DFT results

Formula & Space group & Theory & Density ρ [g/cc] & ΔE vs. competing phases [meV atom⁻¹] & E_coh per atom [eV per atom] \\
\hline
Rb2MgO2 & Ibam, #72 & r2SCAN+rVV10 & 4.06 & 10 & 3.72 \\